1. ordered In0.2Al0.8N (R-3m), -2.25% biaxial strain in (0001), no Poisson relaxation: AM05 electron effective mass 0.56 m_e
2. ordered Sn0.5Ge0.5S0.5Se1.5 (P3m1): TASK electron effective mass 0.40 m_e
3. CdHg5Te6 (C2), +3% biaxial strain in (001), no Poisson relaxation: LDA (remark: doubtful: the gap is so narrow that the bands may be inverted) electron effective mass 0.40 m_e
4. WMo3S6Se2 (Cm): GFN1-xTB (tight binding) (remark: doubtful: it relaxed to a cell whose proportions differ from the given one's by over 8%) electron effective mass 0.89 m_e
5. NaSbF4 (R-3m): LDA (remark: doubtful) electron effective mass 1.47 m_e
6. NaGaSe2 (I-42d): r²SCAN electron effective mass 0.24 m_e
7. ordered Na0.5Li0.5AlO2 (Pc), (100) in-plane biaxial strain of +2%: GGA-PBE electron effective mass 0.45 m_e
8. rock salt rubidium bromide, (001) in-plane biaxial strain of +2%: GGA-PBE electron effective mass 0.39 m_e